formula & space group & case & method & remark & result \\
\hline
Co2CrFe3O8 & R-3m & +0.75% biaxial strain in the (0001) plane & DFT-PBE & - & electronic density of states near the Fermi level (within about 0.4 eV) 0.741 states/eV per atom; spin polarisation near the Fermi level -8.39 %; max. atomic spin moment m$_s$ 3.525 Bohr magnetons; E$_{strain}$ 0.823 meV/atom; mean in-plane stress (negative in compression) 1.907 GPa \\
σ-Ta2Al & P42/mnm & - & DFT-PBEsol & - & electronic density of states near the Fermi level (within about 0.4 eV) 0.643 states/eV per atom \\
Ni$_7$Al$_2$Ge$_2$ & P$\bar{6}$m2, hexagonal & under biaxial strain of -0.75% in the (0001) plane & DFT-PBE & - & electronic density of states near the Fermi level (within about 0.4 eV) 0.511 states/eV per atom \\
Hf2VNb3N6 & P3m1 & - & DFT (LDA) & - & electronic density of states near the Fermi level (within about 0.4 eV) 0.509 states/eV per atom \\
Hf$_3$Ni$_2$Si$_3$ & Cmcm, orthorhombic & under biaxial strain of -3% in the (001) plane & DFT-PBEsol & - & electronic density of states near the Fermi level (within about 0.4 eV) 0.518 states/eV per atom; E$_{strain}$ 32.39 meV/atom; mean in-plane stress (negative in compression) -11.59 GPa \\
V$_5$MoN$_6$ & P$\bar{6}$m2, hexagonal & - & DFT-PBEsol & - & electronic density of states near the Fermi level (within about 0.4 eV) 0.254 states/eV per atom \\
ZrTiNb$_4$N$_6$ & C2, monoclinic & (001) in-plane biaxial strain of +1.6%, no out-of-plane cell relaxation & DFT (r2SCAN) & - & electronic density of states near the Fermi level (within about 0.4 eV) 0.374 states/eV per atom; E$_{strain}$ 10.83 meV/atom; mean in-plane stress (negative in compression) 10.01 GPa \\
ordered PdIn$_{1.5}$Al$_{0.5}$ & Cmmm, orthorhombic & - & DFT-PBEsol & - & electronic density of states near the Fermi level (within about 0.4 eV) 0.392 states/eV per atom \\
LiSr2Ge3 & Pnnm & -3% uniaxial strain along [010], other dimensions held & DFT-PBE & - & electronic density of states near the Fermi level (within about 0.4 eV) 0.237 states/eV per atom \\
LaIr$_3$ & R$\bar{3}$m, rhombohedral & under 16 GPa pressure & DFT-PBEsol & - & electronic density of states near the Fermi level (within about 0.4 eV) 0.858 states/eV per atom \\
Sr$_4$Bi$_3$ & I$\bar{4}$3d, cubic & applied [110]–[001] shear of +3.6% & PBE+D4 & doubtful & electronic density of states near the Fermi level (within about 0.4 eV) 0.547 states/eV per atom \\
Cd$_3$S$_2$Se & P2/m, monoclinic & - & DFT-PBE & - & electronic density of states near the Fermi level (within about 0.4 eV) 0.090 states/eV per atom \\
MnCoNi$_2$ & Pmmm, orthorhombic & +0.5% strain applied along the [100] axis & DFT-PBEsol & - & electronic density of states near the Fermi level (within about 0.4 eV) 1.270 states/eV per atom; max. atomic spin moment m$_s$ 2.755 Bohr magnetons; E$_{strain}$ 0.223 meV/atom; uniaxial stress (tension positive) 1.424 GPa \\
VWO$_5$ & Pmn2$_1$, orthorhombic & ferromagnetic (001) planes stacked antiferromagnetically & DFT-PBE & doubtful & electronic density of states near the Fermi level (within about 0.4 eV) 0.171 states/eV per atom \\
ScB$_5$P$_6$ & Amm2, orthorhombic & - & DFT (LDA) & - & electronic density of states near the Fermi level (within about 0.4 eV) 0.253 states/eV per atom \\
SnSi11 & C222 & at 6 GPa & DFT (r2SCAN) & - & electronic density of states near the Fermi level (within about 0.4 eV) 0.331 states/eV per atom \\
Cr$_2$MoO$_9$ & Cmmm, orthorhombic & in the W$_2$MoO$_9$ lattice & TPSS & - & electronic density of states near the Fermi level (within about 0.4 eV) 0.431 states/eV per atom; spin polarisation near the Fermi level -47.61 %; max. atomic spin moment m$_s$ 0.475 Bohr magnetons \\
ReMoTe$_4$ & Pm, monoclinic & - & r²SCAN+rVV10+SOC & - & electronic density of states near the Fermi level (within about 0.4 eV) 0.436 states/eV per atom \\
HfCo$_6$Ge$_3$Si$_3$ & P$\bar{6}$m2, hexagonal & -1.5% strain applied along the [11$\bar{2}$0] axis & DFT-PBEsol & - & electronic density of states near the Fermi level (within about 0.4 eV) 0.670 states/eV per atom; E$_{strain}$ 2.858 meV/atom; uniaxial stress (tension positive) -4.846 GPa \\
W$_3$C (tritungsten carbide) & Pnma, orthorhombic & under biaxial strain of -2.4% in the (010) plane & LAK & - & electronic density of states near the Fermi level (within about 0.4 eV) 0.394 states/eV per atom \\
GdFe$_4$Al$_8$ & I4/mmm, tetragonal & under biaxial strain of -0.8% in the (001) plane & DFT-PBEsol & - & electronic density of states near the Fermi level (within about 0.4 eV) 0.585 states/eV per atom; spin polarisation near the Fermi level -27.06 %; max. atomic spin moment m$_s$ 6.905 Bohr magnetons; E$_{strain}$ 1.864 meV/atom; mean in-plane stress (negative in compression) -2.549 GPa \\
Ru4Pt2NiAl7 & P4mm & +2.4% uniaxial strain along [110] & DFT-PBEsol & - & electronic density of states near the Fermi level (within about 0.4 eV) 0.452 states/eV per atom; E$_{strain}$ 6.730 meV/atom; uniaxial stress (tension positive) 6.759 GPa \\
Nb3Si & I-4 & - & LAK & - & electronic density of states near the Fermi level (within about 0.4 eV) 0.720 states/eV per atom \\
VNbO$_4$ & P2$_1$/c, monoclinic & spin-restricted & DFT (r2SCAN) & - & electronic density of states near the Fermi level (within about 0.4 eV) 0.743 states/eV per atom \\